Simulation summary

crystal & symmetry & theory & result \\
\hline
LiMg$_{2}$NiO$_{4}$ & P4/mmm & r²SCAN+U & maximum magnetic moment on an individual atom 1.48 μ_B; saturation magnetisation μ_0M_s 0.28 T; spin polarization ratio at the Fermi energy (absolute value) 38 %; FM stabilisation energy against the most favourable competing order 62 meV per magnetic atom \\
CoFe2Se4 & I-4 & r²SCAN+rVV10 & maximum magnetic moment on an individual atom 3.49 μ_B; saturation magnetisation μ_0M_s 0.22 T \\
KMn2H5 & I222 & DFT-r2SCAN & maximum magnetic moment on an individual atom 3.49 μ_B; saturation magnetisation μ_0M_s 0.00 T; FM stabilisation energy against the most favourable competing order -40 meV per magnetic atom \\
ZnFe$_{2}$TcO$_{6}$ & R3 & DFT-r2SCAN & maximum magnetic moment on an individual atom 3.79 μ_B; saturation magnetisation μ_0M_s 0.22 T \\
Cs$_{3}$VBr$_{2}$Cl$_{3}$ & Cmcm & r²SCAN+U & maximum magnetic moment on an individual atom 2.42 μ_B; saturation magnetisation μ_0M_s 0.00 T; FM stabilisation energy against the most favourable competing order -122 meV per magnetic atom \\
Rb$_{2}$Fe$_{5}$O$_{9}$ & P$\bar{3}$m1 & r²SCAN+U & maximum magnetic moment on an individual atom 3.83 μ_B; saturation magnetisation μ_0M_s 0.00 T; spin polarization ratio at the Fermi energy (absolute value) 0.0 %; FM stabilisation energy against the most favourable competing order -205 meV per magnetic atom \\
chromium trioxide (CrO$_{3}$) & Cm & r²SCAN+rVV10 & maximum magnetic moment on an individual atom 2.12 μ_B; saturation magnetisation μ_0M_s 0.00 T; FM stabilisation energy against the most favourable competing order -26 meV per magnetic atom \\
BaMnFe$_{4}$O$_{8}$ & P3 & r²SCAN+U & maximum magnetic moment on an individual atom 3.98 μ_B; saturation magnetisation μ_0M_s 0.33 T; FM stabilisation energy against the most favourable competing order -304 meV per magnetic atom \\